Calculated properties

amorphous Si3N4 with 4.3 NH2 and 4.3 NH per nm², dicarbonyl(cyclopentadienyl)(ethyl)ruthenium adsorbed on a full inhibitor layer of acetic acid (bound by AcOH + NH2* → C2H3O2* + NH3; 4.3 per nm²), less one molecule per cell,, 1.16 nm² cell, gas at 10 Pa / transition-state theory on rev-vdW-DF2//r2SCAN+rVV10 (remark: not checked against measurements; one patch of a glass that a learned potential made; the slab has a lower form; with estimated vibrations) / base-10 logarithm of the equilibrium fractional coverage of the intact adsorbate at 250 °C, without reactions: -7.9
Pd cluster (n = 4) deposited on α-cristobalite SiO2(101) with 4.9 Q³ (single) silanols per nm², without surface reaction / rev-vdW-DF2 (remark: the same calculation in r2SCAN+rVV10 missed its lab check; may include a change of the surface itself; the flat form isn't level) / energy of the heaped or upright form less the flat-lying form: -1.57 eV
intermediate in the aqueous cleavage of the Si-O bond of Si(NHSiH3)2(OH)-OSiH3 (a cluster model of silicon oxynitride) by OH⁻, 3 further explicit waters, etchant at 1 mol/L, associative path; at this point: adduct / B3LYP-D4/C-PCM / length of the Si–O bond to the leaving group: 1.783 Å
B at the coincidence interface of Rh(111) with N-terminated WC-type TaN(0001), most stable interstitial site, one solute atom per 1.00 nm², matched at 16:13 surface cells, rotated by 13.9°, TaN strained by 1.5% and 1.5% / DFT (r2SCAN) (remark: not checked against measurements; an idealized interface, with no sites tried inside the TaN) / E_seg relative to an interstitial site in bulk Rh (negative if bound): -0.24 eV
hydroxylated (-111) surface of monoclinic HfO2 with 2.3 terminal OH/nm² and 2.3 bridging OH/nm², band of the bend of OH bonded to two Hf (the 2nd highest in wavenumber of 4 such; one mode per cell) at the reacting site after the step O-H* + WF6 → O-WF5* + HF, in-plane cell area of 1.3 nm² / DFT-PBEsol (remark: such values missed their lab check in r2SCAN+rVV10; the product may have lower forms) / ω_harm: 916 cm^-1
heavily doped InGaZnO4 (R3m) in which 3.1×10²¹ hafnium atoms per cm³ replace 25% of the zinc atoms, Ga and Zn on separate crystal planes, periodically arranged neutral dopants, cell fixed to the undoped r2SCAN one, spin-orbit interaction omitted / LAK on r2SCAN geometries (remark: not checked against measurements) / electron–dopant scattering potential (rms matrix element × cell volume) for states 1.12 Å⁻¹ apart and 2.69 eV from the band edge: 23 eV Å³
wurtzite Al0.67Sc0.33N(0001) film sandwiched between Ti-terminated TiN(111) electrodes under short-circuit conditions, 8 cation planes thick, ordered alloy with zigzag chains of the rarer cation, at -2% biaxial strain, rock-salt TiN strained to fit the film, abrupt single-domain model / RPBE on r2SCAN+rVV10 geometries (remark: the same calculation in r2SCAN+rVV10 missed its lab check; the electrode is strained by up to 7.5%; includes any change in the interface's bonding) / switching-induced shift of the electron injection barrier (P away from minus toward the electrode): -1.12 eV
amorphous InGaZnO4, O atom (bonded to 3 In and 1 Zn; 3.55 Å from the defect) at an O vacancy (charge 0; the missing O was bonded to 1 In, 1 Ga and 1 Zn; nearest metals Zn at 1.6 Å, Ga at 1.9 Å, In at 1.9 Å, Ga at 2.6 Å and Ga at 3.0 Å) / HSE06 on r2SCAN geometries (remark: such values missed their lab check; a learned potential made the glass; the sign means little, as η is near 1) / ¹⁷O quadrupole coupling constant (C_Q): -2.47 MHz
monoclinic Al3YN4 (Cm), Ga substituting for Y (Ga(Y)), alloy with an ordered atomic arrangement / r2SCAN with HSE06 band edges / most positive stable charge state: 2 e / lower end of the stable charge-state range: 0.00 e
In-Ga-Zn oxide (amorphous, 1:1:2 metal atomic ratio), O atom (bonded to 1 In, 1 Ga and 2 Zn; to 1 In, 2 Ga and 1 Zn without the defect; 3.96 Å from the defect) at interstitial H (charge -1; as a hydroxyl; nearest metals Zn at 2.4 Å, Zn at 2.5 Å, In at 2.7 Å, Zn at 2.8 Å and Zn at 3.3 Å) / DFT (r2SCAN) (remark: such values missed their lab check; a learned potential made the glass; metals trap two of the electrons, and in HSE06 such forms are almost never as stable as charge +1; includes a lasting rearrangement of the glass) / ¹⁷O quadrupole coupling constant (C_Q): -2.39 MHz / quadrupole asymmetry parameter η: 0.51
H adatom on a freestanding 1T-phase SnSe2 monolayer / hybrid DFT (HSE06) (remark: such sites, shapes and spins missed their lab check) / out-of-plane height of H above the monolayer's outer atomic plane in the -1 charge state: 0.72 Å / Q_B(H) at q = -1: -0.05 e
gas-phase electron-impact dissociative ionization e + NH2OH → H2NO⁺ + H + 2e, parent molecule: hydroxylamine / B2GP-PLYP-D3(BJ)//ωB97X-D3(BJ) (remark: this method's mean absolute error is over its lab check's limit) / minimum energy thermochemically required for the reaction at 0 K: 12.28 eV
lone Cu adatom on 1.5% biaxially compressed Rh(111) / r2SCAN+rVV10 (remark: this method missed its lab check on metal adatoms; the slab's magnetism may be an artefact) / adsorption energy referenced to the isolated gas-phase atom (negative if bound): -3.437 eV
SiN adsorbed on Al-terminated γ-TiAl(110) / rev-vdW-DF2 (remark: this method missed its lab check) / ΔE_form with NH3, SiH4 and H2 gases as the energy reference: -1.39 eV
the gas-phase reaction MoCl5(thf) → MoCl5 + THF, thf: tetrahydrofuran / a collision-limit estimate on r2SCAN-D4//PBE0-D3(BJ) (remark: not checked against measurements) / upper limit of log10 k∞ (k∞ in s⁻¹) at 200 °C: 9.5 / upper limit of log10 k∞ (k∞ in s⁻¹) at 300 °C: 11.1 / upper limit of log10 k∞ (k∞ in s⁻¹) at 400 °C: 12.2
monolayer GeSe in the SnS structure, strained by +2% along armchair and clamped along zigzag, atoms relaxed from a polar structure / DFT-PBEsol (remark: not checked against measurements) / normal component of the 2D stress tensor along armchair (tension-positive convention): 0.56 N/m / zigzag component of the 2D stress (tension taken as positive): 0.45 N/m
hexagonal RuBr3 (P63/mcm) / RPBE//rev-vdW-DF2 (remark: not checked against measurements; has imaginary modes; open d shells are described poorly without a U) / harmonic-phonon reaction enthalpy for formation from solid Ru and Br2 gas (298 K, 1 bar): -0.254 eV/atom
surface reaction NH2_ads → NH_ads + H_ads on single-crystal Ru(0001) / harmonic transition-state theory on rev-vdW-DF2 (remark: this method missed its lab check on barriers) / log10(k_1/s⁻¹), forward step, T = 200 °C: 7.2 / log10(k_1/s⁻¹), forward step, T = 300 °C: 8.2 / log10(k_1/s⁻¹), forward step, T = 400 °C: 9.0 / log10(k_rev/s⁻¹) at 300 °C, per site at unit coverages: 1.4
cubic Pt4Na3Ge4 (I-43m), DFT-r2SCAN optimised crystal structure / hybrid DFT (HSE06) / ρ₀λ figure of merit in the constant-mean-free-path approximation: 25.2 ×10⁻¹⁶ Ω m²
Ge(100)-(2×1), with one OH and one H on each dimer, and every OH on the same side of the row, band of the antisymmetric C-H stretch of CH3 bonded to N (the lower in wavenumber of 2 such; 9 modes per cell) at the reacting site after the step O-H* + Hf(NMe2)4 → O-Hf(NMe2)3* + HNMe2, 1.3 nm² cell / DFT-PBEsol (remark: the product may have lower forms) / intensity-weighted average harmonic wavenumber: 2924 cm^-1
free-standing defect-free H-phase WSe2 monolayer with one Ir adatom, at 2% biaxial tensile strain, at the top of the penetration barrier / r2SCAN+rVV10 / sheet deformation energy: 5.55 eV
reaction of adsorbed NbF with adsorbed H to give adsorbed Nb and adsorbed HF on the Si-terminated (10-12) surface of NbSi2 / harmonic transition-state theory on RPBE//rev-vdW-DF2 (remark: the surface itself rearranges; only an estimate, as no saddle converged) / log10(k_rev/s⁻¹) at 300 °C, per site at unit coverages: 13.1
an extra Ge atom in amorphous Al2O3, charge 0, mean over cells' lowest sites / DFT (r2SCAN) (remark: not checked against measurements; a learned potential made the glass) / solution energy relative to bulk Ge: 2.95 eV / solution energy relative to a free Ge atom: -0.93 eV
amorphous In-Ga-Zn oxide (In:Ga:Zn = 10:1:1), O atom (bonded to 4 In; 3.01 Å from the defect) at interstitial H (charge -1; as H on metal; nearest metals In at 1.9 Å, In at 2.2 Å, In at 2.6 Å, In at 3.2 Å and In at 3.3 Å) / DFT (r2SCAN) (remark: not checked against measurements; a learned potential made the glass; usually not the lowest form at this charge; without the cell's charged background, about 0.2 eV higher per unit of positive charge; with the core hole its sign may differ) / initial-state O 1s core-level shift (CLS) from the mean O binding energy in the defect-free film: 0.23 eV / initial-state chemical shift of the O 1s XPS binding energy from the same atom's defect-free value: -0.06 eV
GaN, Cu substituting for Ga (Cu(Ga)), q = -1, 1 unpaired spin, defect density 1e20 cm⁻³, without phonon-carrier scattering / HSE06 (partly with r2SCAN force constants) + T-matrix and Boltzmann transport (remark: the same calculation in r2SCAN missed its lab check on dopants that give free carriers; leaves out scattering by the defect's spin or reorientation) / mean phonon-defect scattering rate at 1 THz (mass perturbation only): 0.00034 ns⁻¹ / mean phonon-defect scattering rate at 1.5 THz (mass perturbation only): 0.0018 ns⁻¹ / mean phonon-defect scattering rate at 2 THz (mass perturbation only): 0.0059 ns⁻¹ / mean phonon-defect scattering rate at 3 THz (mass perturbation only): 0.036 ns⁻¹ / mean phonon-defect scattering rate at 4 THz (mass perturbation only): 0.18 ns⁻¹ / mean phonon-defect scattering rate at 6 THz (mass perturbation only): 1.2 ns⁻¹
8-formula-unit SrTiO3 perovskite supercell with 4 Ba substituted for Sr, one quasi-random cell, (001) film at 0% biaxial strain, space group Cc / r2SCAN+rVV10 (remark: not checked against measurements; for one orientation of the dopants) / average bond length d_av of Sr: 2.764 Å / minimum bond length around Sr: 2.677 Å / effective coordination number of Sr: 11.8 / maximum deviation of strontium from its ideal crystallographic position: 0.10 Å / average bond length d_av of Ba: 2.814 Å / minimum bond length around Ba: 2.743 Å
initially bare Mo(110), after adsorbing 10.7 F per nm², removal of one surface atom as MoF4(g), 0.84 nm² cell / rev-vdW-DF2//r2SCAN+rVV10 (remark: not checked against measurements; an upper bound) / E_removal (easiest site found, any ligands from the surface): 6.17 eV
an extra Mg atom in amorphous In2O3, charge +2, mean over cells' lowest sites / DFT (r2SCAN) (remark: this method missed its lab check; a learned potential made the glass) / separation of the magnesium atom from its closest neighbor: 1.96 Å
bare (-111) surface of monoclinic ZrO2, surface Zr atom (bonded to H and 6 O; 1.3 Å below the adsorbate-free surface's top heavy atom) beside reacted SiHMe3 (split into C3H9Si (on O) and H (on Zr)), surface coverage 0.75 nm⁻² / r2SCAN+rVV10 (remark: other products may be lower) / bonded Zr–H distance: 1.99 Å / minimum bond distance r_min(Zr–O): 2.06 Å / d_max(Zr–O): 2.24 Å
amorphous Ga-Zn oxide (Ga:Zn = 1:5), O atom (bonded to 2 Ga and 1 Zn; 3.29 Å from the defect) at an O vacancy (charge 0; the missing O was bonded to 1 Ga and 2 Zn; nearest metals Ga at 1.6 Å, Zn at 1.7 Å, Zn at 2.4 Å, Zn at 2.8 Å and Zn at 2.8 Å) / DFT (r2SCAN) (remark: not checked against measurements; a learned potential made the glass; with the core hole its sign may differ) / initial-state O 1s core-level shift (CLS) from the mean O binding energy in the defect-free film: -0.10 eV / initial-state chemical shift of the O 1s XPS binding energy from the same atom's defect-free value: -0.30 eV
β-Ga2O3 (C2/m), N interstitial (N(i)), most favourable atomic arrangement for each defect charge / DFT (r2SCAN) (remark: the supercell may bias an open shell's anisotropy; not checked against measurements) / biaxial strain coefficient of the formation energy, (001) plane, tensile strain positive, charge state q = 0: -157 meV/% / strain derivative of the defect formation energy under uniaxial tension along [100], charge state 0: -12 meV/%
elementary step CH2C* → CHC* + H* on Si-terminated MoSi2(10-11) (hexagonal phase) / harmonic transition-state theory on optB88-vdW//rev-vdW-DF2 (remark: the same calculation in rev-vdW-DF2 missed its lab check on barriers) / log10(k_1/s⁻¹), forward step, T = 200 °C: -1.0 / log10(k_1/s⁻¹), forward step, T = 300 °C: 1.4 / log10(k_1/s⁻¹), forward step, T = 400 °C: 3.2 / log10(k_rev/s⁻¹) at 300 °C, per site at unit coverages: 0.4